Computed values

decomposition of chemisorbed or physisorbed Al(CH3)2Cl to surface-bound Al(CH3)2 and Cl on Al/Co-terminated CoAl(110)
functional: harmonic transition-state theory on optB88-vdW//rev-vdW-DF2
remark: the same calculation in rev-vdW-DF2 missed its lab check on barriers; it probably has a faster way to split; no saddle was found on the path
log10 of the reverse rate constant in s⁻¹ at 300 °C, per site at unit coverages: 11.3
reactive sticking coefficient at 300 °C (log10): 0.0

CH3Cl(ads) → CH3(ads) + Cl(ads) on Si-terminated C54-phase TiSi2(111)
functional: harmonic transition-state theory on RPBE//rev-vdW-DF2
log10 of the reverse rate constant in s⁻¹ at 300 °C, per site at unit coverages: -4.7
reactive sticking coefficient at 300 °C (log10): -12.3

W(CO)6* + O* → W(CO)5* + CO2* on W(110)
functional: harmonic transition-state theory on RPBE//rev-vdW-DF2
remark: DFT didn't follow the whole path
log10 of the reverse rate constant in s⁻¹ at 300 °C, per site at unit coverages: -11.0

SiH(ads) → H(ads) + Si(ads) on δ-Ni2Si(100) (Ni-terminated, cell axes b < a < c)
functional: harmonic transition-state theory on RPBE//rev-vdW-DF2
remark: the surface itself rearranges
log10 of the reverse rate constant in s⁻¹ at 300 °C, per site at unit coverages: 9.6

formation of 2 O* from surface-bound O2 on the (111) facet of Ir with an adlayer of 3.1 acetylacetonate ligands per nm², 1.61 nm² cell, acac: acetylacetonate
functional: harmonic transition-state theory on RPBE//rev-vdW-DF2
remark: the layer rearranges into a lower form than its reference; the layer has a lower arrangement that the search missed; the barrier may be far too high, as the path may not begin at the reactant's lowest pose; counts from the reactant's rearranged layer; the top may be too high, as its layer is in a higher form than the reactant's; the search may have missed a lower arrangement of the layer
log10 of the reverse rate constant in s⁻¹ at 300 °C, per site at unit coverages: -5.7

Mo(PF2)2(PF3)3(ads) → Mo(PF2)(PF3)3(ads) + PF2(ads) on Mo(110)
functional: harmonic transition-state theory on rev-vdW-DF2
remark: this method missed its lab check on barriers; the path may not begin at the reactant's pose
log10 of the reverse rate constant in s⁻¹ at 300 °C, per site at unit coverages: 7.9

formation of 2 iodine adatoms from adsorbed I2 on silicon-terminated PtSi(011) in the b < a < c cell setting
functional: harmonic transition-state theory on RPBE//rev-vdW-DF2
remark: no saddle, as the path falls straight to the products; a reactant or product has no intact minimum
log10 of the reverse rate constant in s⁻¹ at 300 °C, per site at unit coverages: 3.4

dissociation of adsorbed Al(CH3)2Br into Al(CH3)2* and Br* on Al-terminated Al3Ti(110)
functional: harmonic transition-state theory on r2SCAN+rVV10//rev-vdW-DF2
remark: the same calculation in rev-vdW-DF2 missed its lab check on barriers; only an estimate, as no saddle converged
log10 of the reverse rate constant in s⁻¹ at 300 °C, per site at unit coverages: 11.9
reactive sticking coefficient at 300 °C (log10): 0.0

SiIN(CH3)2* dissociation to N(CH3)2* + SiI* on NbSi2(10-12)-Si
functional: harmonic transition-state theory on RPBE//rev-vdW-DF2
remark: a pose with a barely broken bond is lower
log10 of the reverse rate constant in s⁻¹ at 300 °C, per site at unit coverages: 7.1

decomposition of adsorbed AlH(N(CH3)3) to adsorbed Al(N(CH3)3) and an adsorbed hydrogen atom on the Al/Ir-terminated (110) surface of IrAl
functional: harmonic transition-state theory on optB88-vdW//rev-vdW-DF2
remark: the same calculation in rev-vdW-DF2 missed its lab check on barriers
log10 of the reverse rate constant in s⁻¹ at 300 °C, per site at unit coverages: 9.4

*CH3CH → *CH2CH + *H on t-WSi2(112) (tetragonal phase, Si-terminated)
functional: harmonic transition-state theory on optB88-vdW//rev-vdW-DF2
remark: the same calculation in rev-vdW-DF2 missed its lab check on barriers
log10 of the reverse rate constant in s⁻¹ at 300 °C, per site at unit coverages: 3.2

dissociation of adsorbed SiCl2F into SiCl2* and F* on Si-terminated TaSi2(10-12)
functional: harmonic transition-state theory on r2SCAN+rVV10//rev-vdW-DF2
remark: the same calculation in rev-vdW-DF2 missed its lab check on barriers; the saddle has no imaginary mode on a rigid slab; a lower minimum than the products' lies just after the saddle
log10 of the reverse rate constant in s⁻¹ at 300 °C, per site at unit coverages: 12.8

the reaction Al(CH3)3Cl* → Al(CH3)3* + Cl* on Ru(0001)
functional: harmonic transition-state theory on RPBE//rev-vdW-DF2
remark: the barrier may be far too high, as the path may not begin at the reactant's lowest pose; further bonds break past the saddle
log10 of the reverse rate constant in s⁻¹ at 300 °C, per site at unit coverages: 6.6

the reaction Al(hfac)(CH3)2* → Al(CH3)2* + hfac* on Al-terminated θ-CuAl2(001), hfac: hexafluoroacetylacetonate
functional: harmonic transition-state theory on RPBE//rev-vdW-DF2
remark: the surface itself rearranges
log10 of the reverse rate constant in s⁻¹ at 300 °C, per site at unit coverages: 8.4

Zn(C2H5)Cl(ads) → ZnCl(ads) + C2H5(ads) on Ni(111)
functional: harmonic transition-state theory on rev-vdW-DF2
remark: this method missed its lab check on barriers; only an estimate, as no saddle converged; a reactant or product has no intact minimum
log10 of the reverse rate constant in s⁻¹ at 300 °C, per site at unit coverages: 6.7

the reaction chain-C6* → CCCC* + C2* on Al/Sc-terminated Al3Sc(111), chain-C6: a chain of bare carbon atoms
functional: harmonic transition-state theory on RPBE//rev-vdW-DF2
remark: the surface itself rearranges
log10 of the reverse rate constant in s⁻¹ at 300 °C, per site at unit coverages: 1.5

the reaction AlHI2* → AlHI* + I* on Cu(111)
functional: harmonic transition-state theory on r2SCAN+rVV10//rev-vdW-DF2
remark: the same calculation in rev-vdW-DF2 missed its lab check on barriers; an adsorbate has partly split
log10 of the reverse rate constant in s⁻¹ at 300 °C, per site at unit coverages: 11.5

elementary step cyclo[CH2CH2CH2CH2CH2]_ads → cyclo[CH2CH2CH2CH2CH]_ads + H_ads at the Si-terminated CoSi2(111) surface
functional: harmonic transition-state theory on RPBE//rev-vdW-DF2
log10 of the reverse rate constant in s⁻¹ at 300 °C, per site at unit coverages: 3.1
reactive sticking coefficient at 300 °C (log10): -16.8

decomposition of MoNI3* to MoI3* + N* on the Mo/N-terminated (001) surface of β-Mo2N
functional: harmonic transition-state theory on rev-vdW-DF2
remark: this method missed its lab check on barriers; the barrier may be far too high, as the path may not begin at the reactant's lowest pose; only an estimate, as no saddle converged
log10 of the reverse rate constant in s⁻¹ at 300 °C, per site at unit coverages: 7.6

decomposition of chemisorbed or physisorbed SiCl3I to surface-bound SiCl2I and Cl on Co/Si-terminated CoSi(100)
functional: harmonic transition-state theory on RPBE//rev-vdW-DF2
remark: DFT didn't follow the whole path
log10 of the reverse rate constant in s⁻¹ at 300 °C, per site at unit coverages: -1.5
reactive sticking coefficient at 300 °C (log10): -8.1

*SiClI3 → *SiI3 + *Cl on t-MoSi2(112) (tetragonal phase, Si-terminated)
functional: harmonic transition-state theory on rev-vdW-DF2
remark: this method missed its lab check on barriers; the barrier may be far too high, as the path may not begin at the reactant's lowest pose; DFT didn't follow the whole path; an earlier saddle may be higher
log10 of the reverse rate constant in s⁻¹ at 300 °C, per site at unit coverages: 2.3
reactive sticking coefficient at 300 °C (log10): 0.0

the reaction Ti(N(CH3)2)2Cl2* + Al(N(CH3)2)2* → Al(N(CH3)2)2Cl* + Ti(N(CH3)2)2Cl* on Al-terminated γ-TiAl(110)
functional: harmonic transition-state theory on RPBE//rev-vdW-DF2
remark: may include the slab's own magnetism; close to its periodic image, so may depend on the cell's size
log10 of the reverse rate constant in s⁻¹ at 300 °C, per site at unit coverages: 4.5

the reaction H2O* + Cl* → HCl* + OH* on Al-terminated Al3Ta(110)
functional: harmonic transition-state theory on optB88-vdW//rev-vdW-DF2
remark: the same calculation in rev-vdW-DF2 missed its lab check on barriers
log10 of the reverse rate constant in s⁻¹ at 300 °C, per site at unit coverages: 11.3

reaction HCl* → Cl* + H* on N-terminated ε-TaN(10-11)
functional: harmonic transition-state theory on RPBE//rev-vdW-DF2
remark: no saddle, as the path falls straight to the products; a reactant or product has no intact minimum
log10 of the reverse rate constant in s⁻¹ at 300 °C, per site at unit coverages: -8.5

Co(CO)3(NO)* + O* → Co(CO)2(NO)* + CO2* on Co(0001)
functional: harmonic transition-state theory on optB88-vdW//rev-vdW-DF2
remark: the same calculation in rev-vdW-DF2 missed its lab check on barriers; only an estimate, as no saddle converged
log10 of the reverse rate constant in s⁻¹ at 300 °C, per site at unit coverages: 5.5